Calculations on LaScO2Se (Cmcm) (+3.6% uniaxial strain along [100], other dimensions held) with HSEsol yield a calculated bandgap energy of 2.9 eV.